Calculated properties

Formula & Symmetry & Case & Theory & Density of states within about 0.4 eV of the Fermi level [states/eV per atom] \\
\hline
Mg$_{14}$NiSn & P$\bar{6}$m2, #187 & neutral Ni$_{\mathrm{Mg}}$ (next to 10 Mg, 1 Ni and 1 Sn), 32 atoms/cell & r²SCAN & 0.361 \\
Ta$_5$Cr & Cmmm, #65 & neutral V$_{\mathrm{Ta}}$ (site 3 of 3), 24 atoms/cell & HSE & 0.901 \\
Ba2Mg17 & R-3m & Sr substituting for Ba, 1 in 4 & GGA-PBEsol & 0.514 \\
Ti$_5$Sn$_3$ & P6$_3$/mcm, #193 & Rh$_{\mathrm{Ti}}$ (8-fold site), substituted fraction x = 1/20 & GGA-PBEsol & 0.966 \\